DFT results

## Y4RuIn3 (P4/mmm)
r²SCAN results
volume: 24.7 Å³ per atom

## LiPmTe2 (R-3m)
HSE06 results
volume: 29.9 Å³ per atom